DFT results

Q: What does r2SCAN+D3(BJ)-ATM give for monoclinic SSeTeZn3 (Cm) (applied [001]–[010] shear of +3.38%)?
A: The static εr is 10.

Q: What does vdW-DF3-opt1 give for Mg2CdZnTe4 (Pmm2)?
A: The formation energy is -0.6 eV atom⁻¹.

Q: What does DFT (PBEsol) give for tetragonal CoNi5PtRu (P4/mmm)?
A: The DOS near EF (about ±0.2 eV) is 1.515 states/eV per atom, the spin polarization ratio near the Fermi energy is -12.05 %, the polycrystalline shear modulus in the Voigt-Reuss-Hill approximation is 112.0 GPa, the VRH-averaged elastic modulus E is 291.4 GPa, the elastic constant C11 is 344.2 GPa and the elastic constant C12 is 192.6 GPa.

Q: What does DFT (PBEsol) give for tetragonal CaGa6Pt (P4/mmm)?
A: The wavenumber of the lowest-lying optical phonon at the Brillouin zone centre (negative if imaginary) is 52.71 1/cm, the 300 K lattice-scattering resistivity in the basal plane is 15.70 μΩ·cm, the phonon resistivity ρph parallel to c at T = 300 K is 31.55 μΩ·cm, the electron-phonon coupling constant λ is 0.536 and the mean free path of electrons at 300 K is 8.428 nm.